Simulation summary

PBEsol run on ordered In0.25Al0.75N (#156), pressure: 6 GPa finished: harmonic mean of the directional hole effective masses = 0.766 m₀
PBEsol run on Al3PAs2 (#119) finished: harmonic mean of the directional hole effective masses = 0.268 m₀, arithmetic mean of the Voigt and Reuss shear moduli = 41.45 GPa, Young's modulus (Voigt–Reuss–Hill average) = 105.4 GPa, elastic stiffness c11 = 140.9 GPa, elastic stiffness c12 = 32.34 GPa
LDA run on CdI2 (cadmium(II) iodide), 2D sheet, biaxial in-plane strain ε = +3% finished: harmonic mean of the directional hole effective masses = 0.597 m₀, E_strain = 10.05 meV atom⁻¹, mean in-plane 2D stress (positive = tensile) = 1.059 N/m
MS2 run on cubic barium titanium oxide (#221), strained +3.6% in shear between [001] and [110] (remark: doubtful) finished: harmonic mean of the directional hole effective masses = 1.245 m₀
PBE run on KRbSeBr6 (P4/nmm) (remark: doubtful) finished: harmonic mean of the directional hole effective masses = 1.235 m₀
PBEsol run on high quartz (silicon dioxide) (remark: doubtful) finished: harmonic mean of the directional hole effective masses = 2.963 m₀
PBEsol run on AlGaP2 (P3m1) finished: harmonic mean of the directional hole effective masses = 0.322 m₀
PBE run on YGa2N3 (#8) finished: harmonic mean of the directional hole effective masses = 2.453 m₀
PBE run on Sc2GaAl2N5 (#12), lattice parameters set to Sc2InAl2N5 values finished: harmonic mean of the directional hole effective masses = 0.447 m₀
optB88-vdW run on SnPb4SSe4 (#12) (remark: doubtful) finished: harmonic mean of the directional hole effective masses = 0.123 m₀
LDA+U run on CaZnO2 (#166) (remark: doubtful) finished: harmonic mean of the directional hole effective masses = 0.929 m₀
PBE+D3 run on Ga3AlP3As (#8), biaxially strained by +1% in the (001) plane finished: harmonic mean of the directional hole effective masses = 0.202 m₀, E_strain = 1.917 meV atom⁻¹, direction-averaged in-plane stress σ_ip (positive for tension) = 1.434 GPa